DFT results

At the r2SCAN meta-GGA level, Hf3GeO8 (I-42m) shows an average sound velocity v_m of 2.51 km/s, a maximum sound velocity over all directions of 6.58 km/s, a speed of the slowest acoustic mode in its slowest direction of 1.35 km/s, an acoustic impedance Z (polycrystal) of 53.3 MRayl and a Cahill's glass limit of the phonon thermal conductivity at 300 K of 1.02 W/m·K.
At the r2SCAN meta-GGA level, the (170) surface plane of CaIrSn2 (Cmcm) shows an E_surf of 0.87 J m⁻².
At the r2SCAN meta-GGA level, Li2InAlTe4 (I-4) shows a phonon thermal conductivity κ_ph in the direction where it is highest, from the Boltzmann equation with r2SCAN at 300 K of 6.12 W/m·K.
At the r2SCAN meta-GGA level, Nb4N5 (I4/m) shows a r2SCAN pairing gap variation over the Fermi surface, with spin-orbit correction if any of 75 %, a London magnetic penetration depth of the defect-free crystal (r2SCAN plus any SOC correction) of 70 nm, a ξ_clean (r²SCAN, incl. spin-orbit coupling correction, if any) of 14 nm, a r2SCAN λ⟨ω²⟩ with spin-orbit correction where applied of 993 meV² and an ω_log (r2SCAN, with any SOC correction) of 6.5 meV.